First-principles data

Task: estimate the r2SCAN meta-GGA result for an O atom (bonded to 1 Ga and 2 Zn; 3.67 Å from the defect) at interstitial H (charge -1; as a hydroxyl; nearest metals Zn at 2.4 Å, Zn at 2.5 Å, Zn at 2.6 Å, In at 3.1 Å and Ga at 3.3 Å) in amorphous InGaZnO4 with a low mass density of 5.24 g cm⁻³ (remark: such values missed their lab check; a learned potential made the glass; metals trap two of the electrons, and in HSE06 such forms are almost never as stable as charge +1; includes a lasting rearrangement of the glass).
Answer: ¹⁷O C_Q -4.31 MHz and ηQ 0.56